hexagonal TbCu₂Al₃ [P6/mmm, hexagonal] by r2SCAN => volumetric mass density 6.18 g cm⁻³, E_hull (compound itself excluded from the hull) -16 meV atom⁻¹, total density of states (TDOS) at E_F 0.25 per eV per atom
tetragonal NiSi₃P₄ [I4̄2m, tetragonal] by r2SCAN => volumetric mass density 3.20 g cm⁻³, E_hull (compound itself excluded from the hull) -13 meV atom⁻¹, cohesive energy of the solid 4.32 eV per atom
Rb5O2F [Cmcm] by r2SCAN => volumetric mass density 3.11 g cm⁻³, E_hull (compound itself excluded from the hull) 56 meV atom⁻¹, cohesive energy of the solid 2.74 eV per atom
trigonal Er₂NCl₂ [P3̄m1, trigonal] by rev-vdW-DF2 => volumetric mass density 7.08 g cm⁻³, E_hull (compound itself excluded from the hull) -61 meV atom⁻¹, total density of states (TDOS) at E_F 0.23 per eV per atom
trigonal TmAgTe₂ [P3m1, trigonal] by r2SCAN => volumetric mass density 7.08 g cm⁻³, E_hull (compound itself excluded from the hull) 25 meV atom⁻¹; vs experiment: density 7.93 g/cm³ (trigonal, CuScS2 type, X-ray)
H-type lanthanum disilicate [P1̄, triclinic] by r2SCAN => volumetric mass density 5.09 g cm⁻³, E_hull (compound itself excluded from the hull) -45 meV atom⁻¹, cohesive energy of the solid 6.86 eV per atom; vs experiment: La2Si2O7 (type G (pseudo-orthorhombic, P21/n), P21/c): density 4.71 g/cm³ (powder, X-ray density)
monoclinic CaGa₄O₇ [C2/c, monoclinic] by r2SCAN => volumetric mass density 4.41 g cm⁻³, E_hull (compound itself excluded from the hull) -2 meV atom⁻¹, cohesive energy of the solid 5.08 eV per atom
tetragonal Rb₃CuO₂ [P4₁2₁2, tetragonal] by r2SCAN+U => volumetric mass density 4.17 g cm⁻³, E_hull (compound itself excluded from the hull) 8 meV atom⁻¹
CaSn(AsO4)2 [C2/c] by r2SCAN => volumetric mass density 4.46 g cm⁻³, E_hull (compound itself excluded from the hull) 43 meV atom⁻¹, cohesive energy of the solid 4.66 eV per atom
cubic Nb₃Sb₂Te₅ [I4̄3m, cubic] by r2SCAN => volumetric mass density 7.96 g cm⁻³, E_hull (compound itself excluded from the hull) 6 meV atom⁻¹, cohesive energy of the solid 4.04 eV per atom
triclinic Mn₁₃Fe₂ [P1̄, triclinic] by r2SCAN => volumetric mass density 6.48 g cm⁻³, E_hull (compound itself excluded from the hull) 40 meV atom⁻¹, cohesive energy of the solid 3.38 eV per atom, total density of states (TDOS) at E_F 0.56 per eV per atom
HfTaAs [Pnma] by r2SCAN => volumetric mass density 13.51 g cm⁻³, E_hull (compound itself excluded from the hull) -24 meV atom⁻¹, cohesive energy of the solid 6.52 eV per atom, total density of states (TDOS) at E_F 0.46 per eV per atom
cubic Lu₂Mn₂O₇ [Fd3̄m, cubic] by r2SCAN+U => volumetric mass density 8.04 g cm⁻³, E_hull (compound itself excluded from the hull) -66 meV atom⁻¹
SrZn2As2 [P-3m1] by r2SCAN => volumetric mass density 5.47 g cm⁻³, E_hull (compound itself excluded from the hull) -91 meV atom⁻¹, cohesive energy of the solid 2.91 eV per atom
Y5Sb4Te [Immm] by r2SCAN+rVV10 => volumetric mass density 5.97 g cm⁻³, E_hull (compound itself excluded from the hull) 3 meV atom⁻¹, cohesive energy of the solid 5.01 eV per atom, total density of states (TDOS) at E_F 0.21 per eV per atom
orthorhombic V₆Cr₅Al [Immm, orthorhombic] by r2SCAN => volumetric mass density 6.35 g cm⁻³, E_hull (compound itself excluded from the hull) 66 meV atom⁻¹, cohesive energy of the solid 4.11 eV per atom, total density of states (TDOS) at E_F 0.90 per eV per atom
Zn3BeTe4 [P-43m] by r2SCAN => volumetric mass density 5.49 g cm⁻³, E_hull (compound itself excluded from the hull) 12 meV atom⁻¹, cohesive energy of the solid 2.69 eV per atom
Y4Si3Se [I4/mmm] by r2SCAN => volumetric mass density 4.36 g cm⁻³, E_hull (compound itself excluded from the hull) 185 meV atom⁻¹, cohesive energy of the solid 5.16 eV per atom, total density of states (TDOS) at E_F 0.61 per eV per atom
tetragonal Hg₂GeSe₄ [I4̄, tetragonal] by r2SCAN+rVV10 => volumetric mass density 7.10 g cm⁻³, E_hull (compound itself excluded from the hull) -13 meV atom⁻¹, cohesive energy of the solid 2.62 eV per atom; vs experiment: density 7.179 g/cm³ (tetragonal, low-temperature modification, calculated from X-ray cell)
orthorhombic KGaSb₄ [Pnma, orthorhombic] by r2SCAN+rVV10 => volumetric mass density 5.08 g cm⁻³, E_hull (compound itself excluded from the hull) -27 meV atom⁻¹, cohesive energy of the solid 2.83 eV per atom
orthorhombic TiV₂O₄ [Imma, orthorhombic] by r2SCAN+U => volumetric mass density 4.59 g cm⁻³
orthorhombic Ba₄AlSi₃ [Pmm2, orthorhombic] by r2SCAN => volumetric mass density 4.13 g cm⁻³, E_hull (compound itself excluded from the hull) 26 meV atom⁻¹, cohesive energy of the solid 3.68 eV per atom, total density of states (TDOS) at E_F 0.31 per eV per atom
Rb2ZrTe3 [P21/c] by r2SCAN+rVV10 => volumetric mass density 4.70 g cm⁻³, E_hull (compound itself excluded from the hull) -30 meV atom⁻¹, cohesive energy of the solid 3.75 eV per atom
monoclinic CaMgF₄ [P2₁/c, monoclinic] by r2SCAN => volumetric mass density 3.15 g cm⁻³, E_hull (compound itself excluded from the hull) 25 meV atom⁻¹, cohesive energy of the solid 5.23 eV per atom
hexagonal Zr₅CuPb₃ [P6₃/mcm, hexagonal] by r2SCAN => volumetric mass density 9.63 g cm⁻³, E_hull (compound itself excluded from the hull) -44 meV atom⁻¹, cohesive energy of the solid 4.92 eV per atom, total density of states (TDOS) at E_F 0.68 per eV per atom
Ta2Te9 [P-1] by r2SCAN+rVV10 => volumetric mass density 6.96 g cm⁻³, cohesive energy of the solid 3.81 eV per atom
monoclinic Sn₅Se₇ [P2₁/m, monoclinic] by r2SCAN => volumetric mass density 4.82 g cm⁻³, E_hull (compound itself excluded from the hull) 25 meV atom⁻¹, cohesive energy of the solid 3.25 eV per atom
arsenopyrite-type FeAsSe by r2SCAN+rVV10 => volumetric mass density 7.48 g cm⁻³, E_hull (compound itself excluded from the hull) 30 meV atom⁻¹, cohesive energy of the solid 3.80 eV per atom; vs experiment: density 7.24 g/cm³ (arsenopyrite type, 298 K, X-ray density)
orthorhombic Tb₂Al [Pnma, orthorhombic] by r2SCAN => volumetric mass density 7.18 g cm⁻³, E_hull (compound itself excluded from the hull) -13 meV atom⁻¹, total density of states (TDOS) at E_F 0.77 per eV per atom
hexagonal CaTaB₄ [P6/mmm, hexagonal] by r2SCAN => volumetric mass density 7.06 g cm⁻³, E_hull (compound itself excluded from the hull) -9 meV atom⁻¹, cohesive energy of the solid 6.40 eV per atom, total density of states (TDOS) at E_F 0.30 per eV per atom
orthorhombic Ba₃AlSb₃ [Cmce, orthorhombic] by r2SCAN+rVV10 => volumetric mass density 4.96 g cm⁻³, E_hull (compound itself excluded from the hull) -29 meV atom⁻¹, cohesive energy of the solid 3.82 eV per atom; vs experiment: density 4.998 g/cm³ (orthorhombic, X-ray density)
K3NdSb2O6 [P-3] by r2SCAN => volumetric mass density 4.25 g cm⁻³, E_hull (compound itself excluded from the hull) -45 meV atom⁻¹